Calculated properties

Calculations on PdSiF6 in R-3m with MS0 (remark: doubtful: it relaxed to a cell whose proportions differ from the given one's by over 8%) yield a near-Fermi-level density of states (DOS, window half-width ≈ 0.2 eV) of 1.377 states/eV per atom. With DFT (PBEsol), we obtain for indium tin antimonide (InSnSb) in F-43m (constrained to the InSnBi lattice) a near-Fermi-level density of states (DOS, window half-width ≈ 0.2 eV) of 0.411 states/eV per atom and a mean Fermi velocity ⟨vF⟩ of 6.341 10⁵ m/s. Calculations on barium calcium nitride (BaCaN4) in C2 (biaxial ε∥ = -3%, (001) plane) with DFT (PBEsol) yield a near-Fermi-level density of states (DOS, window half-width ≈ 0.2 eV) of 0.449 states/eV per atom, an energy relative to the unstrained structure of 7.815 meV/atom and an average in-plane stress (σxx + σyy)/2 (tensile > 0) of -2.800 GPa. Calculations on intermetallic ZrNbAl in P63/mmc with r2SCAN meta-GGA yield a near-Fermi-level density of states (DOS, window half-width ≈ 0.2 eV) of 0.412 states/eV per atom. Calculations on Hf2TaSe4Te2 in P3m1 (+1% uniaxial strain along [1-100], other dimensions held) with HSEsol+SOC yield a near-Fermi-level density of states (DOS, window half-width ≈ 0.2 eV) of 0.307 states/eV per atom. Calculations on intermetallic Pt4Pd in R-3m with OFR2 yield a near-Fermi-level density of states (DOS, window half-width ≈ 0.2 eV) of 1.814 states/eV per atom. With r2SCAN meta-GGA, we obtain for HfTiSe2Te2 in P3m1 (+2% biaxial strain in the (0001) plane) a near-Fermi-level density of states (DOS, window half-width ≈ 0.2 eV) of 0.234 states/eV per atom. With optB86b-vdW, we obtain for intermetallic RuCuAl2 in Cm a near-Fermi-level density of states (DOS, window half-width ≈ 0.2 eV) of 0.183 states/eV per atom and a mean Fermi velocity ⟨vF⟩ of 6.511 10⁵ m/s. Calculations on Zr2SSe2Te in Pm (uniaxial strain ∥ [001]: +0.8%) with BEEF-vdW yield a near-Fermi-level density of states (DOS, window half-width ≈ 0.2 eV) of 0.102 states/eV per atom, an energy relative to the unstrained structure of 0.458 meV/atom and a σ_uniaxial (tensile > 0) of 0.669 GPa. Calculations on intermetallic TiNbWAl in P4mm (under an applied pressure of 5 GPa) with vdW-DF3-opt2 yield a near-Fermi-level density of states (DOS, window half-width ≈ 0.2 eV) of 0.540 states/eV per atom and a mean Fermi velocity ⟨vF⟩ of 2.879 10⁵ m/s. Calculations on Lu4SnC2Bi in P-6m2 with BEEF-vdW yield a near-Fermi-level density of states (DOS, window half-width ≈ 0.2 eV) of 0.357 states/eV per atom. Calculations on Ti4AsInN2 in P-6m2 with DFT-LDA yield a near-Fermi-level density of states (DOS, window half-width ≈ 0.2 eV) of 0.472 states/eV per atom. Calculations on NiBa2SbO6 in Fm-3m with r2SCAN meta-GGA yield a near-Fermi-level density of states (DOS, window half-width ≈ 0.2 eV) of 0.166 states/eV per atom. With TM, we obtain for AuB4 in R-3m a near-Fermi-level density of states (DOS, window half-width ≈ 0.2 eV) of 0.279 states/eV per atom. With SCAN+rVV10, we obtain for intermetallic VCr2 in Fd-3m a near-Fermi-level density of states (DOS, window half-width ≈ 0.2 eV) of 1.206 states/eV per atom. With DFT-LDA, we obtain for TlSiTe3 in C2/m a near-Fermi-level density of states (DOS, window half-width ≈ 0.2 eV) of 0.431 states/eV per atom. With r2SCAN meta-GGA, we obtain for 1T-manganese diselenide (biaxial ε∥ = +0.75%, (0001) plane) a near-Fermi-level density of states (DOS, window half-width ≈ 0.2 eV) of 0.282 states/eV per atom, a mean Fermi velocity ⟨vF⟩ of 4.597 10⁵ m/s, a spin polarization near the Fermi level of 79.00 % and a largest atomic spin magnetic moment of 3.459 μ_B. Measurements on unstrained MnSe2 (cubic, Pa-3) find an ordered moment of 5 μB (for Mn, 4.2 K). Calculations on barium silver oxide (BaAgO2) in Cmmm (constrained to the SrAgO2 lattice) with DFT (PBEsol) yield a near-Fermi-level density of states (DOS, window half-width ≈ 0.2 eV) of 0.390 states/eV per atom. With r2SCAN+SOC, we obtain for Pt4GeSi in P4/mmm a near-Fermi-level density of states (DOS, window half-width ≈ 0.2 eV) of 0.270 states/eV per atom. With mBEEF, we obtain for intermetallic RuRh2Pt in I-4m2 (uniaxially strained by +1.5% along [001], zero transverse strain) a near-Fermi-level density of states (DOS, window half-width ≈ 0.2 eV) of 1.123 states/eV per atom, a mean Fermi velocity ⟨vF⟩ of 4.661 10⁵ m/s, an energy relative to the unstrained structure of 3.833 meV/atom and a σ_uniaxial (tensile > 0) of 6.844 GPa. Calculations on Li2PdAl in F-43m (on the lattice of Li2AgAl) with r2SCAN meta-GGA yield a near-Fermi-level density of states (DOS, window half-width ≈ 0.2 eV) of 0.377 states/eV per atom, a mean Fermi velocity ⟨vF⟩ of 8.581 10⁵ m/s, a direction-averaged ωp of 7.215 eV and an orientationally averaged ρλ figure of merit of 8.848 10⁻¹⁶ Ω m². With HSE06 hybrid DFT, we obtain for intermetallic Hg2Zn in P-3m1 a near-Fermi-level density of states (DOS, window half-width ≈ 0.2 eV) of 0.295 states/eV per atom. With r2SCAN meta-GGA, we obtain for intermetallic NbPt in P4/mmm (constrained to the NbRh lattice) a near-Fermi-level density of states (DOS, window half-width ≈ 0.2 eV) of 0.696 states/eV per atom and a mean Fermi velocity ⟨vF⟩ of 5.997 10⁵ m/s. Calculations on Ba2O5I in C2 with HSE06 hybrid DFT yield a near-Fermi-level density of states (DOS, window half-width ≈ 0.2 eV) of 0.424 states/eV per atom. With optPBE-vdW, we obtain for YRu2Ga2C in P4/mmm a near-Fermi-level density of states (DOS, window half-width ≈ 0.2 eV) of 0.527 states/eV per atom. Calculations on MnFe2Ni in R-3m with optB88-vdW yield a near-Fermi-level density of states (DOS, window half-width ≈ 0.2 eV) of 1.238 states/eV per atom, a mean Fermi velocity ⟨vF⟩ of 2.265 10⁵ m/s, a spin polarization near the Fermi level of -21.81 % and a largest atomic spin magnetic moment of 2.746 μ_B. With r2SCAN meta-GGA, we obtain for nickel boride (NiB4) in R-3m (under biaxial strain of +2% in the (0001) plane, other dimensions fixed) a near-Fermi-level density of states (DOS, window half-width ≈ 0.2 eV) of 0.168 states/eV per atom, an energy relative to the unstrained structure of 9.324 meV/atom and an average in-plane stress (σxx + σyy)/2 (tensile > 0) of 9.830 GPa. With rSCAN, we obtain for 2H-tantalum disulphide (biaxial ε∥ = +1.5%, (0001) plane) a near-Fermi-level density of states (DOS, window half-width ≈ 0.2 eV) of 0.811 states/eV per atom. Calculations on V2Nb2CN3 in P4mm with OFR2 yield a near-Fermi-level density of states (DOS, window half-width ≈ 0.2 eV) of 0.729 states/eV per atom. Calculations on scandium nitride (Sc3N) in P63/mcm with r2SCAN meta-GGA yield a near-Fermi-level density of states (DOS, window half-width ≈ 0.2 eV) of 1.217 states/eV per atom. Calculations on intermetallic Hf2VW in Fm-3m (constrained to the Nb2VW lattice) with r2SCAN meta-GGA yield a near-Fermi-level density of states (DOS, window half-width ≈ 0.2 eV) of 0.953 states/eV per atom, a mean Fermi velocity ⟨vF⟩ of 4.614 10⁵ m/s, a spin polarization near the Fermi level of 4.64 % and a largest atomic spin magnetic moment of 2.248 μ_B. With HSE06 hybrid DFT, we obtain for WO2 (tungsten(IV) oxide) in Fm-3m (biaxial ε∥ = +1%, (001) plane) a near-Fermi-level density of states (DOS, window half-width ≈ 0.2 eV) of 0.560 states/eV per atom, a mean Fermi velocity ⟨vF⟩ of 2.125 10⁵ m/s, an energy relative to the unstrained structure of -37.56 meV/atom and an average in-plane stress (σxx + σyy)/2 (tensile > 0) of -8.006 GPa.